## gas-phase dissociative ionization e⁻ + SbH2(SMe) → SbH2 + SMe⁺ (rearranged) + 2 e⁻
r2SCAN-D4//ωB97X-D3(BJ) results
remark: not checked against measurements
thermochemical threshold energy at 0 K: 10.26 eV

## amorphous In-Ga-Zn oxide (In:Ga:Zn = 2:1:2), O atom (bonded to 2 In and 1 Zn; 3.94 Å from the defect) at interstitial H (charge -1; as H on metal; nearest metals Zn at 1.7 Å, Ga at 2.0 Å, Zn at 2.0 Å, Ga at 3.1 Å and Zn at 3.2 Å)
DFT (r2SCAN) results
remark: such values missed their lab check; a learned potential made the glass; usually not the lowest form at this charge
quadrupole coupling C_Q of ¹⁷O: 5.46 MHz
field-gradient asymmetry η: 0.81

## adsorbate-free Co (0001) facet, adsorbed product of the step WCl5 → WCl4* + Cl*, areal coverage of 1.19 per square nanometer
r2SCAN on r2SCAN+rVV10 geometries results
remark: the program warned about the relaxation's electronic state; the product may have lower forms
work function with the adsorbate: 5.18 eV

## CHOH(ads) on Ru(0001) (1.9 CH3C5H4/nm² preadsorbed), supercell area of 1.59 nm²
RPBE//rev-vdW-DF2 results
remark: the same calculation in rev-vdW-DF2 missed its lab check on clean surfaces; an adsorbed state may be short-lived; the clean surface's cell may differ in width
change in adsorption energy from the clean surface (positive if weaker): 0.13 eV

## hydroxylated α-cristobalite SiO2(101) (single silanols, 4.9 OH/nm²), reaction O-SiH2(NHtBu)* + NH3 → O-SiH(NH2)(NHtBu)* + H2 (co-reactant's ligand exchange; following O-H* + SiH2(NHtBu)2 → O-SiH2(NHtBu)* + tBuNH2; the grafted Si is bonded to one O of the surface), cell area 1.63 nm²
HSE06-D3(BJ)//r2SCAN+rVV10 results
calculated gap of the thin slab with its surface states (before the step): 6.10 eV
highest occupied level of the slab (before the step, relative to vacuum): -7.13 eV
lowest unoccupied level of the slab (before the step, relative to vacuum): -1.03 eV
calculated gap of the thin slab with its surface states (at the transition state): 6.10 eV

## H_i in a-In-Al-Zn-O (In:Al:Zn = 3:1:2), 154-atom supercell, sample 5
HSE06 + transition-state theory with r2SCAN prefactors results
remark: a learned potential made the glass; the activation energy is too high, to judge by measurements on In-Ga-Zn oxides
log10 of the defect's diffusivity in cm²/s (charge +1, at 100 °C): -17.5
log10 of the defect's diffusivity in cm²/s (charge +1, at 200 °C): -14.2
log10 of the defect's diffusivity in cm²/s (charge +1, at 300 °C): -12.1
log10 of the defect's diffusivity in cm²/s (charge +1, at 400 °C): -10.6

## bare InAs(110), etch step *In + *AsH2 + HBr(g) → *In-Br + AsH3(g) (HBr turning AsH2 into AsH3; once the site has reacted with 2 HBr), 1.57 nm² cell
HSE06-D3(BJ)//r2SCAN+rVV10 results
remark: its k-points omit Γ, so the gap may be too wide; the saddle covers only a later part of the step
calculated gap of the thin slab with its surface states (at the transition state): 1.95 eV

## amorphous mixed oxide of indium, gallium and zinc in the atomic proportions 2:1:1, O atom (bonded to 1 In, 1 Ga and 2 Zn; 2.40 Å from the defect) at an O vacancy holding one H (charge -1; as H on metal; the missing O was bonded to 1 In, 1 Ga and 1 Zn; nearest metals Ga at 1.5 Å, In at 1.9 Å, Zn at 2.4 Å, Ga at 3.4 Å and Ga at 3.6 Å)
DFT (r2SCAN) results
remark: such values missed their lab check; a learned potential made the glass; it may ionize in a larger cell; metals trap two of the electrons, and in HSE06 such forms are almost never as stable as charge +1
quadrupole coupling C_Q of ¹⁷O: 3.80 MHz
field-gradient asymmetry η: 0.12

## F-43m AlP with [S_P] = 1.5×10²¹ cm⁻³ (6.25% of P sites), neutral dopants on a regular lattice, r2SCAN cell of the dopant-free crystal, SOC off
HSE06 on r2SCAN geometries results
remark: not checked against measurements
Fermi level above the conduction band edge: 0.530 eV

## amorphous oxide of Ga and Zn in the atomic ratio 1:5, O atom (bonded to 1 Ga and 2 Zn; 3.06 Å from the defect) at an O vacancy holding two H (charge 0; as two H on metals; the missing O was bonded to 4 Zn; nearest metals Zn at 1.6 Å, Zn at 2.1 Å, Zn at 2.1 Å, Zn at 2.7 Å and Zn at 3.5 Å)
DFT (r2SCAN) results
remark: such values missed their lab check; a learned potential made the glass; includes a lasting rearrangement of the glass
quadrupole coupling C_Q of ¹⁷O: 5.04 MHz
field-gradient asymmetry η: 0.41

## ZnO(0001) (wurtzite, hydroxylated, 5.6 bridging OH/nm²), surface O atom (bonded to H and Zn, and to B of the adsorbate; donating an H bond to O; 0.6 Å above the adsorbate-free surface's top heavy atom) beside reacted B2H6 (rearranged), areal coverage of 0.92 per square nanometer
r2SCAN ΔSCF on r2SCAN+rVV10 geometries results
remark: its lab check passed, but had no case like this; the slab has an unscreened polarization field; the slab's own field lowers the top's lines by roughly 0.2 eV against the substrate's; other products may be lower
core-level O 1s binding energy (from the vacuum level of the adsorbate-free surface, calibrated to one measured line): 534.75 eV
core-level O 1s binding-energy shift (relative to the substrate's own line): 1.48 eV
initial-state part of the O 1s shift (relative to the substrate's own line): 0.19 eV

## AlN, S-on-N substitution, charge 0, spin 1/2, about Cs symmetry, nucleus: Al with 4 N at 1.86 to 1.90 Å, 4.99 Å from the atom with the most spin, mean of 2 alike
DD-PBE0 on HSE06 geometries results
net spin on the atom (in its Voronoi cell): 0.011 electrons